Computed values

| Crystal | Space group | Method | Result |
|---|---|---|---|
| Mg2Ga4SnGeN8 | Amm2, #38 | DFT-HSE06 | onset of strong absorption (10 per μm) 4.278 eV; reflectance at 589 nm 15.42 %; refractive index at 589 nm 2.293; extinction coefficient at 589 nm 0.005; refractive index at 193 nm 2.705; extinction coefficient at 193 nm 0.656 |
| Zr4Ti3SnO16 | Pmm2, #25 | MACE-MPA-0 (machine-learned potential) | formation energy -3.11 eV per atom |